Within PET-MAD-S 1.6 (machine-learned potential), Mg3ZnY2Si4 in Fmmm (remark: doubtful: the cell and its end members may not have kept one structure) is found to have a mixing enthalpy with respect to P4/mmm Mg₂YSi₂ and P4/mmm Zn₂YSi₂ of 0.573 meV per atom.

the magnesium zinc yttrium silicide MgZn₃Y₂Si₄ in No. 69 was studied in HSE12 (remark: doubtful: the cell and its end members may not have kept one structure), where its mixing enthalpy with respect to P4/mmm Mg₂YSi₂ and P4/mmm Zn₂YSi₂ equals 0.753 meV per atom.